Task: estimate the r²SCAN+rVV10 result for a surface Ga atom (bonded to H and 3 O; 0.2 Å above the adsorbate-free surface's top heavy atom) beside reacted SiH3(NiPr2) (split into C6H16NSi (on Ga and O) and H (on Ga)) on bare β-Ga2O3 (010) surface (θ = 0.73 nm⁻²) (remark: the surface is metastable, as it has a lower form; other products may be lower).
Answer: length of the Ga–H bond 1.53 Å, Ga-O bond length (min) 1.77 Å and longest Ga–O bond length 2.17 Å